[DFT (LDA)] Sc3HfZr2Ir6 (Cmmm) (remark: doubtful: it includes the strain energy of another functional's geometry): E_f = -0.94 eV/atom
[SevenNet-0 (machine-learned potential)] Mg6Ir2Ag (P-3m1, trigonal): volume = 17.4 Å^3/atom
[DFT-HSE06] Sr2Ag2Ge, (010) film, about 12 Å thick (on the ordered crystal's own axes), with Cd for the outermost Ag: theoretical band-gap energy = 0.00 eV
[DFT-r2SCAN] Y4AlSe2 (P2_1/m, monoclinic): cell parameter a = 4.007 Å, cell parameter along the b axis = 13.81 Å, unit-cell parameter c = 6.981 Å
[DFT-HSE06] GeSi5 (010) surface (P2/c, monoclinic), 10.9 Å film, hydrogen-capped: theoretical minimum direct band gap = 1.782 eV
[PET-MAD-S 1.6+D3(BJ) (machine-learned potential)] Ag2ZnSiS4 (C2): volume = 20.4 Å^3/atom
[DFT (LDA)] MgCd2Se3 (10-10) surface (P-3m1, trigonal), 3.4 Å film: electron affinity (EA) = 4.86 eV
[DFT-r2SCAN] Ba2AuCu (Fm-3m), (110) surface, 5.5 Å film: specific surface energy = 0.42 J/m^2
[DFT-PBEsol] La2ZnPtO6 (P2_1/c, monoclinic): polycrystalline transverse sound velocity = 2.416 km s⁻¹, Debye temperature derived from elastic moduli = 349.6 K
[DFT-PBEsol] TiCoAl2 (11-20) surface (R-3m, rhombohedral), 6.9 Å film: magnetization M = 0.35 Bohr magnetons per atom
[DFT-PBEsol] AuCu3 (I4/mmm), (100) surface, 3.7 Å film (remark: doubtful): work function φ = 4.97 eV
[DFT-r2SCAN] MgYCuP2 (P3m1, trigonal): electron band mass = 0.45 m₀